Computed values

We ran hybrid DFT (HSE06) on orthorhombic RbAuTe in Cmcm and found that its calculated electronic band gap is 2.55 eV.

When monoclinic LiMnFe<sub>4</sub>O<sub>8</sub> in C2/m is calculated with r2SCAN+U, the net magnetic moment μ is 0.29 μB/atom.